DFT results

Within binary-encounter-Bethe (BEB) theory on Hartree-Fock orbitals with an ωB97M-V threshold, gaseous Ta(NEt)Cl3 (name: trichloro(ethylimido)tantalum) (remark: not checked against measurements; Hartree-Fock's electronic state may differ from DFT's) is found to have a total electron-impact ionization cross section at 10 eV of 0.0574 Å², a total electron-impact ionization cross section at 12 eV of 0.575 Å², a total electron-impact ionization cross section at 15 eV of 2.14 Å², a total electron-impact ionization cross section at 20 eV of 6.90 Å², a total electron-impact ionization cross section at 30 eV of 13.4 Å² and a total electron-impact ionization cross section at 50 eV of 18.8 Å².

an interstitial Mo in OSG (SiCOH) (a quarter of bridging linkages CH2) (defect charge +2, E_F at mid-gap, mean over cells (lowest-energy site in each)) was studied in r2SCAN+rVV10 on r2SCAN geometries (remark: not checked against measurements; the glass is a bond-switching model), where its solution energy (against bulk Mo) equals 6.14 eV and its solution energy (against a free Mo atom) equals 0.15 eV.